Computed values

We ran HSE06 on P on C's site next to interstitial O in 4H-SiC (space group P63mc) (4H polytype, charge 0, spin 1/2, on the quasi-cubic site of C, about C1 symmetry, nucleus: C with 4 Si at 1.86 to 1.90 Å, 5.4 Å from the atom with the most spin) (remark: this charge is never the stable one; probably depends on the cell's size; sensitive to the k-mesh; rough, as it's sensitive to the k-mesh) and found that its smallest-magnitude principal value of the ¹³C hyperfine tensor is 36.8 MHz, its ¹³C hyperfine principal value A_2 (intermediate in magnitude) is 37.3 MHz, its principal ¹³C hyperfine coupling constant of largest magnitude is 39.4 MHz and its core polarisation term of the ¹³C isotropic HFCC is 0.39 MHz.

When a nearest-neighbor Al_{C}–Be_{C} pair in diamond (carbon) (charge 0, spin 1/2, about Cs symmetry, nucleus: C with 4 C at 1.50 to 1.55 Å, 1.5 Å from the atom with the most spin) is calculated with HSE06, the smallest-magnitude principal value of the ¹³C hyperfine tensor is -10.3 MHz, the ¹³C hyperfine principal value A_2 (intermediate in magnitude) is -14.0 MHz, the principal ¹³C hyperfine coupling constant of largest magnitude is -15.2 MHz and the core polarisation term of the ¹³C isotropic HFCC is 0.32 MHz.

When a nearest-neighbor C_{O}–Mg_{Ga} pair in monoclinic gallium oxide (charge +2, spin 1/2, on the O site with 3 Ga at a mean 1.91 Å and the Ga site with 6 O at a mean 2.00 Å, about C1 symmetry, nucleus: C with 2 O at 1.37 to 1.40 Å and 1 Ga at 2.01 Å, part of the defect and with the most spin) is calculated with HSE06, the smallest-magnitude principal value of the ¹³C hyperfine tensor is 59.6 MHz, the ¹³C hyperfine principal value A_2 (intermediate in magnitude) is 59.9 MHz, the principal ¹³C hyperfine coupling constant of largest magnitude is 269 MHz and the core polarisation term of the ¹³C isotropic HFCC is -80.2 MHz.

When C on Al's site next to La on Al's site in α-Al2O3 (space group R-3c) (charge 0, spin 1/2, about C1 symmetry, nucleus: C with 3 O at 1.34 to 1.42 Å, part of the defect and with the most spin) is calculated with HSE06, the smallest-magnitude principal value of the ¹³C hyperfine tensor is 602 MHz, the ¹³C hyperfine principal value A_2 (intermediate in magnitude) is 603 MHz, the principal ¹³C hyperfine coupling constant of largest magnitude is 825 MHz and the core polarisation term of the ¹³C isotropic HFCC is -71.7 MHz.